Computed values

[r2SCAN] monoclinic ZrGa2Al3 (C2/c, no. 15): interband ε2 (3 eV) = 28, interband ε2 (5 eV) = 9.4
[r2SCAN] orthorhombic ScHfNi2Ga4 (Amm2, no. 38): interband ε2 (0.5 eV) = 22, interband ε2 (0.75 eV) = 21, interband ε2 (1 eV) = 25, interband ε2 (1.25 eV) = 33, interband ε2 (1.5 eV) = 31, interband ε2 (2 eV) = 21
[r2SCAN] tetragonal AgCu2MnS4 (I-42m, no. 121): interband ε2 (3 eV) = 6.8, interband ε2 (5 eV) = 2.7
[r2SCAN] Rh2InAl (P4/mmm): interband ε2 (0.5 eV) = 26, interband ε2 (0.75 eV) = 23, interband ε2 (1 eV) = 21, interband ε2 (1.25 eV) = 20, interband ε2 (1.5 eV) = 17, interband ε2 (2 eV) = 15
[r2SCAN] YPd4Ga2Al (R-3m): interband ε2 (0.5 eV) = 78, interband ε2 (0.75 eV) = 43, interband ε2 (1 eV) = 28, interband ε2 (1.25 eV) = 20, interband ε2 (1.5 eV) = 14, interband ε2 (2 eV) = 6.8
[r2SCAN] orthorhombic Ba3Pt2Sn3 (Cmcm, no. 63): interband ε2 (3 eV) = 9.5, interband ε2 (5 eV) = 6.7
[r2SCAN] rhombohedral La6RhIrPt2 (R3, no. 146): interband ε2 (3 eV) = 12, interband ε2 (5 eV) = 8.2
[r2SCAN] orthorhombic CaNi5Ga2 (Immm, no. 71): interband ε2 (0.5 eV) = 40, interband ε2 (0.75 eV) = 48, interband ε2 (1 eV) = 45, interband ε2 (1.25 eV) = 40, interband ε2 (1.5 eV) = 33, interband ε2 (2 eV) = 20
[r2SCAN] CaAg2In (P63/mmc): interband ε2 (3 eV) = 7.6, interband ε2 (5 eV) = 4.7
[r2SCAN] orthorhombic CrB (Cmcm, no. 63): interband ε2 (0.5 eV) = 117, interband ε2 (0.75 eV) = 61, interband ε2 (1 eV) = 55, interband ε2 (1.25 eV) = 42, interband ε2 (1.5 eV) = 28, interband ε2 (2 eV) = 17
[r²SCAN+rVV10] monoclinic Au2TeS (Cm, no. 8): interband ε2 (3 eV) = 5.6, interband ε2 (5 eV) = 13
[r2SCAN] monoclinic Cu3Ag3Zn2 (Pm, no. 6): interband ε2 (3 eV) = 5.2, interband ε2 (5 eV) = 4.1
[r2SCAN] TiMoZn6 (P4/mmm): interband ε2 (3 eV) = 13, interband ε2 (5 eV) = 15
[r²SCAN+rVV10] orthorhombic GeTe3 (Pmm2, no. 25): interband ε2 (3 eV) = 8.2, interband ε2 (5 eV) = 2.2
[r2SCAN] cubic YMgCuAu (F-43m, no. 216): interband ε2 (3 eV) = 9.7, interband ε2 (5 eV) = 6.1
[r2SCAN] orthorhombic Pr2Co2Al (Immm, no. 71): interband ε2 (0.5 eV) = 47, interband ε2 (0.75 eV) = 40, interband ε2 (1 eV) = 40, interband ε2 (1.25 eV) = 36, interband ε2 (1.5 eV) = 29, interband ε2 (2 eV) = 19